Computed values

inverse spinel MnFe2O4 (space group No. 91); r2SCAN+U; volumetric mass density 4.99 g/cm^3 [measured: MnFe2O4 (jacobsite, Fd-3m): density 5.1 g/cm³]